DFT results

Q: What does a mean-field microkinetic model on RPBE//rev-vdW-DF2 (worse than guessing on published processes) give for thermal ALD of Al3Ta on Al-terminated Al3Ta(110) from Ta(CH3)3Cl2, then Al(CH3)3, then H2 (doses: 10 Pa for 2 s then 100 Pa for 10 s then 100 Pa for 10 s, with 5 s purges) (remark: this model missed its lab check; growth from the precursor alone may be false; the model has no sink for the precursor's carbon, so any that stays limits growth; saturation is unsure, as dense layers rebuild the surface; no growth of Al3Ta; that may be false, as this functional puts deposition too far uphill; the co-reactant alone keeps depositing its own metal; not yet steady)?
A: The net Al loading per cycle at T = 300 °C is 0.27 atoms/nm² and the net Ta loading per cycle at T = 300 °C is 0.00 atoms/nm².

Task: estimate the a mean-field microkinetic model on optB88-vdW//rev-vdW-DF2 (worse than guessing on published processes) result for thermal ALD of CuAl2 on Al-terminated θ-CuAl2(001) from Cu(acac)2, then AlH(CH3)2 (doses: 10 Pa for 2 s then 100 Pa for 10 s, with 5 s purges, acac: acetylacetonate) (remark: this model missed its lab check; the precursor already loosens a ligand as it lands; the model has no sink for the precursor's carbon, so any that stays limits growth; saturation is unsure, as dense layers rebuild the surface; no growth of CuAl2, with solid Al2O3 favoured; that may be false, as this functional puts deposition too far uphill; the co-reactant alone keeps depositing its own metal; not yet steady).
Answer: net Al loading per cycle at T = 100 °C 0.029 atoms/nm² and net Cu loading per cycle at T = 100 °C 0.032 atoms/nm²

Task: estimate the a mean-field microkinetic model on r2SCAN+rVV10//rev-vdW-DF2 (worse than guessing on published processes) result for thermal ALD of Al3Sc on Al/Sc-terminated Al3Sc(111) from Sc(Me-amd)3, then AlI3, then H2 (doses: 10 Pa for 2 s then 100 Pa for 10 s then 100 Pa for 10 s, with 5 s purges, Me-amd: N,N'-dimethylacetamidinate) (remark: this model missed its lab check; the precursor already loosens a ligand as it lands; the model has no sink for the precursor's carbon, so any that stays limits growth; saturation is unsure, as dense layers rebuild the surface; no growth of Al3Sc, with solid ScN favoured; that may be false, as this functional puts deposition too far uphill).
Answer: net Al loading per cycle at T = 200 °C 0.00 atoms/nm² and net Sc loading per cycle at T = 200 °C 0.00 atoms/nm²

Q: What does a mean-field microkinetic model on optB88-vdW//rev-vdW-DF2 (worse than guessing on published processes) give for thermal ALD of CoAl on Al/Co-terminated CoAl(110) from Co(acac)3, then Al(N(CH3)2)3, then H2 (doses: 10 Pa for 2 s then 100 Pa for 10 s then 100 Pa for 10 s, with 5 s purges, acac: acetylacetonate) (remark: this model missed its lab check; the model has no sink for the precursor's carbon, so any that stays limits growth; no growth of CoAl, with solid Al2O3 favoured; that may be false, as this functional puts deposition too far uphill)?
A: The net Al loading per cycle at T = 100 °C is 0.00 atoms/nm² and the net Co loading per cycle at T = 100 °C is 0.00 atoms/nm².

Q: What does a mean-field microkinetic model on r2SCAN+rVV10//rev-vdW-DF2 (worse than guessing on published processes) give for TiCl4/AlI3/H2 thermal ALD of Al3Ti (dosed in that order) on Al-terminated Al3Ti(110) (doses: 10 Pa for 2 s then 100 Pa for 10 s then 100 Pa for 10 s, with 5 s purges) (remark: this model missed its lab check; no growth of Al3Ti; that may be false, as this functional puts deposition too far uphill; the outcome rests on a by-product's vapour pressure, which is very unsure)?
A: The net Al loading per cycle at T = 200 °C is -0.018 atoms/nm² and the net Ti loading per cycle at T = 200 °C is -0.0059 atoms/nm².

Q: What does a mean-field microkinetic model on RPBE//rev-vdW-DF2 (worse than guessing on published processes) give for thermal ALD of RuAl on Al-terminated RuAl(100) from Ru(dmbd)(CO)3, then Al(CH3)3, then H2 (doses: 10 Pa for 2 s then 100 Pa for 10 s then 100 Pa for 10 s, with 5 s purges, dmbd: 2,3-dimethylbutadiene) (remark: this model missed its lab check; growth from the precursor alone may be false; the model has no sink for the precursor's carbon, so any that stays limits growth; no growth of RuAl; that may be false, as this functional puts deposition too far uphill)?
A: The net Al loading per cycle at T = 100 °C is 0.00 atoms/nm² and the net Ru loading per cycle at T = 100 °C is 0.00 atoms/nm².

Q: What does a mean-field microkinetic model on r2SCAN+rVV10//rev-vdW-DF2 (worse than guessing on published processes) give for NiAl thermal ALD with alternating Ni(CO)4 and Al(CH3)3 pulses, Ni(CO)4 first, on NiAl(110) with mixed Al–Ni termination (doses: 10 Pa for 2 s then 100 Pa for 10 s, with 5 s purges) (remark: this model missed its lab check; growth from the precursor alone may be false; the model has no sink for the precursor's carbon, so any that stays limits growth; saturation is unsure, as dense layers rebuild the surface; no growth of NiAl, with solid C favoured; that may be false, as this functional puts deposition too far uphill; the precursor alone deposits more if its residues can form a compound; not yet steady)?
A: The net Al loading per cycle at T = 300 °C is 0.064 atoms/nm², the net Ni loading per cycle at T = 300 °C is 0.042 atoms/nm², the net Al loading per cycle at T = 400 °C is 0.24 atoms/nm² and the net Ni loading per cycle at T = 400 °C is 0.00 atoms/nm².

Q: What does a mean-field microkinetic model on r2SCAN+rVV10//rev-vdW-DF2 (worse than guessing on published processes) give for three-step thermal ALD of RhAl with RhH(PF3)4, Al(CH3)2Cl and H2 pulses, in that order, on RhAl(110) with mixed Al–Rh termination (doses: 10 Pa for 2 s then 100 Pa for 10 s then 100 Pa for 10 s, with 5 s purges) (remark: this model missed its lab check; growth from the precursor alone may be false; unlimited, CVD-like growth from an endless supply of gas, with solid C favoured; not yet steady)?
A: The net Al loading per cycle at T = 200 °C is 0.16 atoms/nm² and the net Rh loading per cycle at T = 200 °C is 0.16 atoms/nm².

Q: What does a mean-field microkinetic model on RPBE//rev-vdW-DF2 (worse than guessing on published processes) give for thermal ALD of IrAl on Al/Ir-terminated IrAl(110) from Ir(acac)3, then AlH3(N(CH3)3) (doses: 10 Pa for 2 s then 100 Pa for 10 s, with 5 s purges, acac: acetylacetonate) (remark: this model missed its lab check; the model has no sink for the precursor's carbon, so any that stays limits growth; the cycles deposit an excess of the co-reactant's metal, with solid C favoured; the co-reactant alone keeps depositing its own metal)?
A: The net Al loading per cycle at T = 100 °C is 2.5 atoms/nm², the net Ir loading per cycle at T = 100 °C is 0.00 atoms/nm², the net Al loading per cycle at T = 200 °C is 2400 atoms/nm², the net Ir loading per cycle at T = 200 °C is 0.00 atoms/nm², the net Al loading per cycle at T = 300 °C is 250000 atoms/nm² and the net Ir loading per cycle at T = 300 °C is 0.00 atoms/nm².

Task: estimate the a mean-field microkinetic model on r2SCAN+rVV10//rev-vdW-DF2 (worse than guessing on published processes) result for thermal ALD of TiAl on Al-terminated γ-TiAl(110) from Ti(N(CH3)2)2Cl2, then Al(CH3)2Cl, then H2 (doses: 10 Pa for 2 s then 100 Pa for 10 s then 100 Pa for 10 s, with 5 s purges) (remark: this model missed its lab check; growth from the precursor alone may be false; the model has no sink for the precursor's carbon, so any that stays limits growth; saturation is unsure, as dense layers rebuild the surface; the slab's lower magnetic state isn't used; no growth of TiAl, with solid TiC favoured; that may be false, as this functional puts deposition too far uphill; not yet steady).
Answer: net Al loading per cycle at T = 200 °C 0.00 atoms/nm² and net Ti loading per cycle at T = 200 °C 0.00 atoms/nm²